Simulation summary

Task: estimate the r²SCAN+rVV10 result for the rubidium potassium mercury bromide RbKHgBr₄ in P2₁/m.
Answer: electrons per atom (filled shells, Br 4p) 5.6 and band centre from the valence band top (filled shells, Br 4p) -1.24 eV

Q: What does r²SCAN+rVV10 give for C₃₀H₃₆N₂O₂ in P1̄?
A: The electrons per atom (filled shells, N 2p) is 3.6 and the band centre from the valence band top (filled shells, N 2p) is -6.02 eV.

Task: estimate the r2SCAN result for TiP₂S₆ in Fdd2.
Answer: electrons per atom (filled shells, Ti 3d) 2.6, band centre from the valence band top (filled shells, Ti 3d) -2.38 eV, electrons per atom (filled shells, P 3p) 2.9, electrons per atom (filled shells, S 3p) 4.5 and band centre from the valence band top (filled shells, S 3p) -2.24 eV

Task: estimate the r2SCAN result for Ir₂InGa₂ intermetallic in I4/mmm.
Answer: electrons per atom (filled shells, Ir 5d) 8.1, band centre from the Fermi level (filled shells, Ir 5d) -2.51 eV, electrons per atom (filled shells, In 5s) 1.2, band centre from the Fermi level (filled shells, In 5s) -5.75 eV, electrons per atom (filled shells, In 5p) 1.9 and band centre from the Fermi level (filled shells, In 5p) -3.66 eV

Q: What does r2SCAN give for Hf3Ti4As4 in Immm?
A: The electrons per atom (filled shells, As 4p) is 3.7 and the band centre from the Fermi level (filled shells, As 4p) is -4.25 eV.

Q: What does r2SCAN give for TiNiZn₃ intermetallic in Pm3̄m?
A: The electrons per atom (filled shells, Ti 3d) is 3.4, the band centre from the Fermi level (filled shells, Ti 3d) is -1.67 eV, the electrons per atom (filled shells, Ni 3d) is 9.0, the band centre from the Fermi level (filled shells, Ni 3d) is -1.92 eV, the electrons per atom (filled shells, Zn 3d) is 9.9 and the band centre from the Fermi level (filled shells, Zn 3d) is -7.38 eV.

Task: estimate the r2SCAN result for the calcium palladium copper antimonide Ca₂Pd₄CuSb₃ in P4̄m2.
Answer: electrons per atom (filled shells, Pd 4d) 9.4, band centre from the Fermi level (filled shells, Pd 4d) -3.35 eV, electrons per atom (filled shells, Cu 3d) 9.8, band centre from the Fermi level (filled shells, Cu 3d) -2.28 eV, electrons per atom (filled shells, Sb 5s) 1.6 and band centre from the Fermi level (filled shells, Sb 5s) -9.95 eV

Task: estimate the r²SCAN+rVV10 result for the potassium gold iodide K₄AuI₃ in Cmmm.
Answer: electrons per atom (filled shells, K 3p) 6.0, band centre from the valence band top (filled shells, K 3p) -12.59 eV, electrons per atom (filled shells, Au 5d) 10, band centre from the valence band top (filled shells, Au 5d) -0.96 eV, electrons per atom (filled shells, I 5p) 5.7 and band centre from the valence band top (filled shells, I 5p) -0.98 eV

Task: estimate the r2SCAN result for V₄C₃As in P6₃/mmc.
Answer: electrons per atom (filled shells, As 4p) 3.6 and band centre from the Fermi level (filled shells, As 4p) -4.49 eV

Q: What does r2SCAN give for the rhodium tin arsenide RhSnAs in P2₁/c?
A: The electrons per atom (filled shells, Rh 4d) is 8.4, the band centre from the Fermi level (filled shells, Rh 4d) is -2.75 eV, the electrons per atom (filled shells, Sn 5s) is 1.5, the band centre from the Fermi level (filled shells, Sn 5s) is -6.81 eV, the electrons per atom (filled shells, Sn 5p) is 2.3 and the band centre from the Fermi level (filled shells, Sn 5p) is -2.88 eV.

Q: What does r2SCAN give for CuGa intermetallic in C2/m?
A: The electrons per atom (filled shells, Cu 3d) is 9.7, the band centre from the Fermi level (filled shells, Cu 3d) is -3.96 eV, the electrons per atom (filled shells, Ga 4s) is 1.2, the band centre from the Fermi level (filled shells, Ga 4s) is -6.89 eV, the electrons per atom (filled shells, Ga 4p) is 2.4 and the band centre from the Fermi level (filled shells, Ga 4p) is -4.22 eV.

Task: estimate the r2SCAN result for Au3GaSb in P21/m.
Answer: electrons per atom (filled shells, Au 5d) 9.6, band centre from the Fermi level (filled shells, Au 5d) -4.70 eV, electrons per atom (filled shells, Ga 4s) 1.5, band centre from the Fermi level (filled shells, Ga 4s) -5.89 eV, electrons per atom (filled shells, Ga 4p) 2.0 and band centre from the Fermi level (filled shells, Ga 4p) -3.85 eV

Task: estimate the r2SCAN result for the yttrium silver tin sulfide YAgSnS₃ in Pnma.
Answer: electrons per atom (filled shells, S 3p) 4.7 and band centre from the valence band top (filled shells, S 3p) -2.95 eV

Q: What does r2SCAN give for Zr6RuIn in R-3?
A: The electrons per atom (filled shells, Zr 4d) is 3.1, the band centre from the Fermi level (filled shells, Zr 4d) is -1.62 eV, the electrons per atom (filled shells, Ru 4d) is 7.3, the band centre from the Fermi level (filled shells, Ru 4d) is -2.62 eV, the electrons per atom (filled shells, In 5s) is 1.1 and the band centre from the Fermi level (filled shells, In 5s) is -6.22 eV.

Task: estimate the r2SCAN result for Ni8Ga2B in Immm.
Answer: electrons per atom (filled shells, B 2p) 2.8 and band centre from the Fermi level (filled shells, B 2p) -4.50 eV

Q: What does r2SCAN give for La₂NiIr₃Al₄ intermetallic in P4̄m2?
A: The electrons per atom (filled shells, Ir 5d) is 8.2, the band centre from the Fermi level (filled shells, Ir 5d) is -2.91 eV, the electrons per atom (filled shells, Al 3p) is 2.0 and the band centre from the Fermi level (filled shells, Al 3p) is -3.42 eV.